At the r²SCAN level, C49-titanium disilicide (r2SCAN-relaxed structure, a < c < b) shows an average Fermi velocity of 5.10 ×10⁵ m/s.